Computed values

Task: estimate the r²SCAN result for Zn2Co6CN in P4/mmm.
Answer: bare Drude plasma energy 3.38 eV, minimum principal-axis bare plasma energy ħω_p,min 3.17 eV, position of the lowest plasmon resonance 16.25 eV, plasmonic quality factor −ε_1/ε_2 at 633 nm 0.10, α_s (opaque sample) 47 % and luminous transmittance of a 10 nm thick film 28 %

Q: What does r²SCAN give for intermetallic MgHf in P-3m1?
A: The bare Drude plasma energy is 3.34 eV, the minimum principal-axis bare plasma energy ħω_p,min is 2.17 eV, the position of the lowest plasmon resonance is 14.88 eV, the plasmonic quality factor −ε_1/ε_2 at 633 nm is 0.26, the α_s (opaque sample) is 36 % and the luminous transmittance of a 10 nm thick film is 21 %.

Task: estimate the r2SCAN+rVV10 result for the yttrium tin selenide Y2SnSe in I4_1/amd.
Answer: bare Drude plasma energy 2.14 eV, position of the lowest plasmon resonance 15.16 eV, α_s (opaque sample) 58 %, luminous transmittance of a 10 nm thick film 37 %, bandwidth of hyperbolic dispersion 0.00 eV and mean imaginary part of the interband dielectric function from 800 to 2500 nm 16

Q: What does r²SCAN give for intermetallic Ti5NbIr6 in Immm?
A: The bare Drude plasma energy is 3.65 eV, the minimum principal-axis bare plasma energy ħω_p,min is 3.42 eV, the position of the lowest plasmon resonance is 13.29 eV, the α_s (opaque sample) is 42 %, the luminous transmittance of a 10 nm thick film is 12 % and the bandwidth of hyperbolic dispersion is 0.00 eV.

Task: estimate the r²SCAN result for intermetallic LaYCuGa in F-43m.
Answer: bare Drude plasma energy 2.36 eV, position of the lowest plasmon resonance 12.33 eV, plasmonic quality factor −ε_1/ε_2 at 633 nm 0.07, α_s (opaque sample) 44 %, luminous transmittance of a 10 nm thick film 26 % and mean imaginary part of the interband dielectric function from 800 to 2500 nm 39

Task: estimate the r²SCAN result for the chromium platinum boride CrPtB in Cmcm.
Answer: bare Drude plasma energy 3.08 eV, minimum principal-axis bare plasma energy ħω_p,min 1.64 eV, position of the lowest plasmon resonance 17.24 eV, plasmonic quality factor −ε_1/ε_2 at 633 nm 0.27, α_s (opaque sample) 35 % and luminous transmittance of a 10 nm thick film 20 %

Q: What does r²SCAN give for Ag2Au2Zn in C2/c?
A: The bare Drude plasma energy is 7.42 eV, the minimum principal-axis bare plasma energy ħω_p,min is 7.14 eV, the plasmonic quality factor −ε_1/ε_2 at 633 nm is 3.4, the α_s (opaque sample) is 15 %, the luminous transmittance of a 10 nm thick film is 42 % and the bandwidth of hyperbolic dispersion is 0.00 eV.

Task: estimate the r²SCAN result for intermetallic Y2NiIrGa4 in Amm2.
Answer: bare Drude plasma energy 3.94 eV, minimum principal-axis bare plasma energy ħω_p,min 2.96 eV, position of the lowest plasmon resonance 14.68 eV, α_s (opaque sample) 44 %, luminous transmittance of a 10 nm thick film 25 % and bandwidth of hyperbolic dispersion 0.00 eV